DFT results

Within r2SCAN, hafnium at the zirconium position in ordered Zr₀.₂₅Ti₀.₇₅Au [P4mm] (1 in 4) is found to have a substitutional energy of -0.02 eV.